Calculated properties

r2SCAN+rVV10 run on Pb₂PoSe in Fd3̄m (remark: without LO-TO splitting) finished: highest Γ-point phonon frequency = 112 cm⁻¹
r2SCAN meta-GGA run on PbGa₂O₄ in Ama2, temperature: 300 finished: four-phonon scattering fraction for heat-carrying modes at 300 K from the Boltzmann transport equation with r2SCAN = 32 %, Λ at κ_cum/κL = 0.5 (r2SCAN phonon BTE, 300 K) = 3.9 nm
r2SCAN meta-GGA run on Na₂CuAlAs₂ in Ibam finished: ρ_calc = 4.07 g/cm³, energy above the convex hull of competing phases = -19 meV atom⁻¹, cohesive energy = 3.12 eV atom⁻¹
DFT (PBEsol) run on LiSrP in Pnma finished: magnetic moment = 0.00 μB/atom
r2SCAN meta-GGA run on RbReO₄ in I4₁/amd (remark: without LO-TO splitting) finished: highest Γ-point phonon frequency = 1006 cm⁻¹
r2SCAN meta-GGA run on Hf2Re3Co in R-3m finished: V/N = 16.3 Å³/atom
DFT (PBEsol) run on ZrNb₃Sn₂C₂ in P3m1 finished: V/N = 16.0 Å³/atom
HSE06 hybrid DFT run on HfSeS in P2₁/m finished: calculated band gap = 1.54 eV